Computed values

| Formula | Symmetry | Method | Remark | Result |
|---|---|---|---|---|
| BiO₆PtSr | P312 | r2SCAN meta-GGA | - | colour CIELAB (L*) 49; colour CIELAB (a*) -10; colour CIELAB (b*) -2; colour CIELAB (C*) 10 |
| CuF₆PbTl₂ | P-1 | r²SCAN+U | - | sizes of spin moments (with spin-orbit coupling, Cu) 0.79 μB |
| γ-dipotassium carbonate | - | r²SCAN shifted to the HSE06 gap | - | onset of direct absorption at 1 per μm 7.24 eV; calculated onset above band gap 1.48 eV; onset of direct absorption at 10 per μm 8.34 eV; direct absorption at 589 nm 0.00 per μm; efficiency of an ideal solar cell 0.5 μm thick by direct absorption 0.0 % |
| Al₂CGe₂Y₂ | I4/mmm | r2SCAN meta-GGA | - | colour CIELAB (L*) 78; colour CIELAB (a*) -1; colour CIELAB (b*) 8; colour CIELAB (C*) 8 |
| YPt2GeSi | P4/nmm | r2SCAN meta-GGA | - | elastic constant (C11) 196 GPa; elastic constant (C12) 111 GPa; elastic constant (C13) 144 GPa; elastic constant (C33) 197 GPa; elastic constant (C44) 53.9 GPa; elastic constant (C66) 15.2 GPa |
| Ir₃Ni | R-3m | r2SCAN meta-GGA | - | electrons per atom (filled shells, Ni 3d) 8.7; band centre from the Fermi level (filled shells, Ni 3d) -2.08 eV; electrons per atom (filled shells, Ir 5d) 7.9; band centre from the Fermi level (filled shells, Ir 5d) -3.91 eV |
| ordered Hf₀.₇₅Ti₀.₂₅S₂ | R-3m | r²SCAN+rVV10 | - | elastic constant (C11) 149 GPa; elastic constant (C12) 29.0 GPa; elastic constant (C13) 9.5 GPa; elastic constant (C33) 34.4 GPa; elastic constant (C44) 4.3 GPa; elastic constant (C14) 1.2 GPa |
| spinel cadmium indium selenide | - | r²SCAN+rVV10 | - | mean Bader charge (Cd) 0.83 e; mean Bader charge (In) 1.28 e; mean Bader charge (Se) -0.85 e |
| As₄Ni₃PdTi₂Zr | Pm | r2SCAN meta-GGA | - | nearest neighbours (Ni–As) 2.33 Å; nearest neighbours (Pd–As) 2.43 Å; nearest neighbours (Ti–As) 2.49 Å; nearest neighbours (Zr–As) 2.71 Å |
| CsNb₂NdO₇ | Pmc2₁ | r2SCAN meta-GGA | 4f levels left out | calculated least direct gap 3.04 eV |
| AgCa₂Pd | P4/mmm | r2SCAN meta-GGA | - | permittivity at 633 nm (ε1) -12; permittivity at 633 nm (ε2) 7.3 |
| TaNbMn | I4mm | r2SCAN meta-GGA | - | mean Bader charge (Ta) 0.28 e; mean Bader charge (Nb) 0.45 e; mean Bader charge (Mn) -0.72 e |
| LaPdGa6 | P4/mmm | r2SCAN meta-GGA | - | mean Bader basin volume (La) 23.1 Å³; mean Bader basin volume (Pd) 19.9 Å³; mean Bader basin volume (Ga) 18.2 Å³ |
| ordered CdSn₀.₅Si₀.₅P₂ | I-4 | HSE06 hybrid DFT | - | calculated band gap 2.0 eV |
| O₂SeTl₆ | P31m | r²SCAN+rVV10 shifted to the HSE06 gap | - | refractive index at 589 nm (across c) 4.30; refractive index at 589 nm (along c) 3.70 |
| C₃₀H₂₆MnN₄O₄S₂ | P-1 | HSE06 hybrid DFT | - | calculated band gap 2.4 eV |